Simulation summary

| Formula | Space group | Case | Functional | Result |
|---|---|---|---|---|
| HfTi2AlB | P4/mmm | - | DFT (LDA) | electronic DOS in a window of about ±0.2 eV centered on the Fermi energy 0.605 states/eV per atom |
| GeMoSi | P-62m, #189 | - | DFT-HSE06 | electronic DOS in a window of about ±0.2 eV centered on the Fermi energy 0.458 states/eV per atom |
| Al₂HfZn | I4/mmm, #139 | in the TaZnAl₂ lattice | AM05+SOC | electronic DOS in a window of about ±0.2 eV centered on the Fermi energy 0.650 states/eV per atom; average Fermi velocity 4.615 10⁵ m/s |
| Cu₂Ga₂ScY | P-3m1, #164 | - | MGGAC | electronic DOS in a window of about ±0.2 eV centered on the Fermi energy 0.383 states/eV per atom |
| Al₂AsSb | P4/mmm, #123 | +2.4% [110] uniaxial strain, lateral dimensions fixed | DFT-r2SCAN | electronic DOS in a window of about ±0.2 eV centered on the Fermi energy 0.496 states/eV per atom; average Fermi velocity 6.071 10⁵ m/s; uniaxial stress σ (positive in tension) 2.958 GPa |
| La2CuSi | Pmm2 | on the lattice of La2CuAl | DFT-r2SCAN | electronic DOS in a window of about ±0.2 eV centered on the Fermi energy 0.745 states/eV per atom; average Fermi velocity 2.391 10⁵ m/s; Drude plasma energy ħω_p averaged over directions 2.400 eV; bulk resistivity × MFP, directional mean 22.23 10⁻¹⁶ Ω m² |
| CHfSiTi | Pmn2₁, #31 | - | DFT-HSE06 | electronic DOS in a window of about ±0.2 eV centered on the Fermi energy 0.269 states/eV per atom |
| AgIn₂Zn | P4mm, #99 | - | WC | electronic DOS in a window of about ±0.2 eV centered on the Fermi energy 0.365 states/eV per atom |
| SiTa | Cmcm, #63 | - | DFT-PBEsol | electronic DOS in a window of about ±0.2 eV centered on the Fermi energy 0.515 states/eV per atom |
| SrIrO3 | Imma | - | r²SCAN+D3(BJ)-ATM | electronic DOS in a window of about ±0.2 eV centered on the Fermi energy 0.729 states/eV per atom |
| Al₄Fe₅Si | P4/mmm, #123 | (110) plane strained biaxially by -1.5% | optB86b-vdW | electronic DOS in a window of about ±0.2 eV centered on the Fermi energy 1.014 states/eV per atom; spin polarisation in the vicinity of the Fermi level -47.85 %; maximum spin magnetic moment on a single atom 0.706 μ_B |
| Ag₃Al₂Cd₃ | P-62m, #189 | - | DFT-HSE06 | electronic DOS in a window of about ±0.2 eV centered on the Fermi energy 0.214 states/eV per atom |
| Zr2PtPd | Cmmm | on the lattice of Ti2PtPd | DFT-HSE06 | electronic DOS in a window of about ±0.2 eV centered on the Fermi energy 0.626 states/eV per atom; average Fermi velocity 6.593 10⁵ m/s |
| Cu3In | Pm-3m | on the lattice of Cu3Al | DFT-r2SCAN | electronic DOS in a window of about ±0.2 eV centered on the Fermi energy 0.250 states/eV per atom; average Fermi velocity 12.63 10⁵ m/s; Drude plasma energy ħω_p averaged over directions 9.528 eV; bulk resistivity × MFP, directional mean 7.035 10⁻¹⁶ Ω m² |
| Cu₂GaMg | P4/mmm, #123 | strained +2.4% in shear between [100] and [001] | DFT-HSE06 | electronic DOS in a window of about ±0.2 eV centered on the Fermi energy 0.233 states/eV per atom; average Fermi velocity 11.79 10⁵ m/s; energy difference ΔE with respect to the unstrained lattice 1.452 meV atom⁻¹; shear stress 1.470 GPa |
| CGe₂Si | P-4m2, #115 | ε_[110] = +1.5%, uniaxial | DFT (LDA) | electronic DOS in a window of about ±0.2 eV centered on the Fermi energy 0.062 states/eV per atom; energy difference ΔE with respect to the unstrained lattice 1.529 meV atom⁻¹; uniaxial stress σ (positive in tension) 2.279 GPa |